We ran r2SCAN meta-GGA on InGaS2 (R3m) and found that its least direct gap in r2SCAN, from whose bands the model starts is 1.59 eV.